InGaZnO4 (amorphous), O atom (bonded to 1 In, 1 Ga and 1 Zn; 2.76 Å from the defect) at an O vacancy holding one H (charge -1; as H on metal; the missing O was bonded to 1 Ga and 2 Zn; nearest metals Ga at 1.7 Å, Zn at 1.9 Å, Zn at 2.1 Å, Ga at 3.2 Å and Ga at 3.6 Å) / DFT (r2SCAN) (remark: not checked against measurements; a learned potential made the glass; it may ionize in a larger cell; metals trap two of the electrons, and in HSE06 such forms are almost never as stable as charge +1; without the cell's charged background, about 0.2 eV higher per unit of positive charge; with the core hole its sign may differ) / initial-state contribution to the O 1s binding energy shift from the average over O atoms in the defect-free film: -0.04 eV / initial-state O 1s core-level binding energy shift relative to the same atom in the defect-free structure: -0.26 eV